ordered Ga0.75Al0.25As (P3m1, No. 156), +1.5% uniaxial strain along [0001] / GW (G0W0@PBE) / calculated Eg^dir: 1.263 eV; vs expt.: Ga0.75Al0.25As (alloy, F-43m): band gap 1.81 eV (film, 300 K, direct, reflectivity)